vdW-DF-cx predicts that P substituting for S (next to 3 Ta) in WTaS<sub>4</sub> (space group P-6m2) (1 out of 16) has a density of states within about 0.4 eV of the Fermi level of 0.349 states/eV per atom.

optB88-vdW gives TaSnSe4 (space group P-3m1) a density of states within about 0.4 eV of the Fermi level of 0.326 states/eV per atom.

PBE gives a neutral C monovacancy (next to 4 Si) in SnSi<sub>9</sub>C<sub>2</sub> (space group Cm) (36-site supercell) a density of states within about 0.4 eV of the Fermi level of 0.154 states/eV per atom.

r2SCAN predicts that a neutral C vacancy in Ti3CN2 (space group C2/m) (30-atom cell) has a density of states within about 0.4 eV of the Fermi level of 0.341 states/eV per atom.

r2SCAN gives ReW<sub>2</sub>O<sub>9</sub> (space group P-3m1) a density of states within about 0.4 eV of the Fermi level of 0.144 states/eV per atom.

vdW-DF-C09 gives NbW2MoS8 (space group P3m1) (remark: doubtful) a density of states within about 0.4 eV of the Fermi level of 0.187 states/eV per atom.

PBEsol predicts that a neutral Te monovacancy (6-fold site) in a sheet of GeIn<sub>2</sub>Te<sub>4</sub> (28-site supercell) has a density of states within about 0.4 eV of the Fermi level of 0.262 states/eV per atom.

LAK predicts that Ga substituting for Al in B2 IrAl (space group Pm-3m) (1 in 16) (remark: doubtful) has a density of states within about 0.4 eV of the Fermi level of 0.223 states/eV per atom.

LDA predicts that NbSnTe<sub>4</sub> (space group P2/m) has a density of states within about 0.4 eV of the Fermi level of 0.520 states/eV per atom.

revTPSS predicts that NaAlSi (space group P4/nmm) has a density of states within about 0.4 eV of the Fermi level of 0.143 states/eV per atom.

PBE predicts that cubic Laves phase NbCo<sub>2</sub> has a density of states within about 0.4 eV of the Fermi level of 1.586 states/eV per atom.

PBE gives Zn substituting for Al (next to 8 Al, 2 Nb and 2 Ta) in TaNbAl6 (space group C2/m) (1 in 18) a density of states within about 0.4 eV of the Fermi level of 0.203 states/eV per atom.